DFT-LDA run on hexagonal Mn1 Ni7 (P-6m2) finished: density of states within about 0.2 eV of the Fermi energy = 1.609 states/eV per atom, degree of spin polarisation around EF = -43.75 %, maximum site-projected spin moment = 2.639 Bohr magnetons
DFT (PBEsol) run on tetragonal Ca1 Cd4 Sr5 (P4/mmm) finished: density of states within about 0.2 eV of the Fermi energy = 0.803 states/eV per atom
DFT (PBEsol) run on cubic Fe1 In1 Ru1 Ta1 (F-43m), on the lattice of TaRuFeAl finished: density of states within about 0.2 eV of the Fermi energy = 0.188 states/eV per atom, mean Fermi speed = 2.434 10⁵ m/s, Hill shear modulus = 144.7 GPa, polycrystalline Young's modulus (Hill) = 380.9 GPa, elastic constant C11 = 505.7 GPa, elastic constant C12 = 265.6 GPa
DFT-LDA run on rhombohedral Al2 Ni1 Ru4 W1 (R-3m) finished: density of states within about 0.2 eV of the Fermi energy = 0.707 states/eV per atom